Calculated properties

compound & space group & system & method & remark & result \\
\hline
freestanding (110)-oriented HfO$_{2}$ thin film 8 cation layers thick, cut from the ferroelectric orthorhombic Pca2_1 phase & - & polar axis c, at +3% biaxial strain, bare & r2SCAN+rVV10 & not checked against measurements & surface formation energy (mean of both faces, relative to the equally strained crystal) 1.90 J m-2; energy above the unstrained bulk P21/c phase 698.8 meV per cation; bulk energy change from the unstrained monoclinic (P21/c) phase to the parent crystal at the slab's strain 125.8 meV per cation; vacuum-level difference ΔE$_{vac}$ between the two sides (absolute value) 0.00 eV \\
free-standing rock-salt (Fm-3m) MgO(110) slab with 10 cation layers & - & 2×2 cell, with 2 × (O replaced by NH) on each face per 50 Å² cell & LDA on r2SCAN+rVV10 geometries & not checked against measurements & surface formation energy (mean of both faces, relative to the crystal and free NH3 and H2O at 0 K) 3.30 J m-2; energy relative to the bulk rock salt (Fm-3m) phase and free NH3 and H2O at 0 K 510.3 meV per cation; surface functionalization energy per O replaced by NH (from the bare film, reactant NH$_{3}$, byproduct H$_{2}$O, negative if downhill) 1.156 eV \\
unsupported 8-cation-layer ZrO$_{2}$ (112) slab cleaved from the tetragonal P42/nmc phase & - & indexed on a 3.6 × 3.6 × 5.2 Å cell, bare & HSE06 on r2SCAN+rVV10 geometries & not checked against measurements; it may have no barrier to the lower form; only metastable & surface formation energy (mean of both faces) 1.60 J m-2; total energy relative to the bulk m-phase (P21/c) 557.7 meV per cation; vacuum-level difference ΔE$_{vac}$ between the two sides (absolute value) 0.03 eV \\
unsupported 8-cation-layer Hf$_{0.5}$Zr$_{0.5}$O$_{2}$ (112) slab cleaved from the tetragonal P42/nmc phase & - & indexed on a 3.6 × 3.6 × 5.2 Å cell, Hf and Zr in alternate planes, with 1 × (O added as a peroxide) on each face per 37 Å² cell & PBEsol on r2SCAN+rVV10 geometries & not checked against measurements & surface formation energy (mean of both faces, relative to the crystal and free O2 at 0 K) 1.35 J m-2; relative energy ΔE taking the bulk m-phase (P21/c) and isolated O$_{2}$ at 0 K as zero 492.6 meV per cation; energy of the parent bulk crystal relative to the bulk monoclinic (P21/c) phase 106.6 meV per cation; vacuum-level difference ΔE$_{vac}$ between the two sides (absolute value) 0.00 eV \\
freestanding (100)-oriented rutile SnO$_{2}$ (P42/mnm) film 6 cation layers thick & - & 2×1 cell, with 2 HCl taken up on each face per 30 Å² cell & PBEsol on r2SCAN+rVV10 geometries & not checked against measurements & surface formation energy (mean of both faces, relative to the crystal and free HCl at 0 K) -0.43 J m-2; energy with respect to bulk rutile (P42/mnm) and gas-phase HCl at 0 K -135.6 meV per cation; reaction energy per HCl taken up by the bare film (negative if exothermic) -1.609 eV \\
a free-standing (10-10) film of 6 cation layers cut from wurtzite (P63mc) ZnO & - & at +2% biaxial strain, bare & LDA on r2SCAN+rVV10 geometries & not checked against measurements & surface formation energy (mean of both faces, relative to the equally strained crystal) 1.04 J m-2; energy relative to the bulk wurtzite (P63mc) phase without strain 210.7 meV per cation; energy of the equally strained crystal that it was cut from relative to the bulk wurtzite (P63mc) phase without strain 22.3 meV per cation; vacuum-level difference ΔE$_{vac}$ between the two sides (absolute value) 0.01 eV \\
Al3Ta & I4/mmm & (101) surface, outer planes as cut: Ta/Al/Al/Al at depths of 0.0/0.9/1.8/2.6 Å, axes: 3.8 × 3.8 × 8.6 Å & r2SCAN+rVV10//rev-vdW-DF2 & not checked against measurements & surface formation energy (at mid-range chemical potentials) 3.88 J m-2 \\
unsupported (110) nanosheet of 5 cation layers taken from the Pbcn polymorph of GeO$_{2}$ (isostructural with α-PbO$_{2}$) & - & indexed on a 4.3 × 5.3 × 4.8 Å cell, bare & r2SCAN on r2SCAN+rVV10 geometries & not checked against measurements & surface formation energy (mean of both faces) 1.44 J m-2; total energy referenced to the bulk rutile structure (space group P42/mnm) 403.2 meV per cation; bulk energy difference ΔE (parent crystal minus P42/mnm rutile) 108.8 meV per cation; vacuum-level difference ΔE$_{vac}$ between the two sides (absolute value) 0.01 eV \\
3-cation-layer free-standing (100) slab of C2/m θ-Al$_{2}$O$_{3}$ & - & indexed on a 11.8 × 2.9 × 5.6 Å cell, bare & HSE06 on r2SCAN+rVV10 geometries & not checked against measurements & surface formation energy (mean of both faces) 1.00 J m-2; energy relative to the bulk α (corundum, R-3c) phase 383.7 meV per cation; energy of the crystal that it was cut from relative to the bulk α (corundum, R-3c) phase 44.9 meV per cation; vacuum-level difference ΔE$_{vac}$ between the two sides (absolute value) 2.69 eV \\
moly disilicide & - & (3 2 $\bar{1}$) facet, C11b structure, unreconstructed, vicinal to (110), second lowest-energy edge termination in PBEsol at midway chemical potentials, whose least coordinated atom is Si with 5 neighbours, with 1 more Si atom per period than the crystal and its terraces would have & r2SCAN+rVV10 on rescaled PBEsol geometries & not checked against measurements & surface formation energy (chemical potentials midway between the pure elements' limits) 2.82 J m-2 \\
(100)-oriented trimolybdenum silicide surface & Pm$\bar{3}$n & outer planes as cut: Mo2Si/Mo/Mo2Si/Mo at depths of 0.0/1.2/2.4/3.7 Å & r2SCAN+rVV10//rev-vdW-DF2 & not checked against measurements & surface formation energy (at mid-range chemical potentials) 2.84 J m-2 \\
free-standing (0001) film of 6 cation layers cut from layered hexagonal (P63/mmc) AlN & - & indexed on a 3.3 × 3.3 × 4.1 Å cell, bare & r2SCAN+rVV10 & not checked against measurements & surface formation energy (mean of both faces) 1.18 J m-2; excess energy over wurtzite bulk (P63mc) 441.0 meV per cation; energy of the crystal that it was cut from relative to the bulk wurtzite (P63mc) phase 211.8 meV per cation; vacuum-level difference ΔE$_{vac}$ between the two sides (absolute value) 0.00 eV \\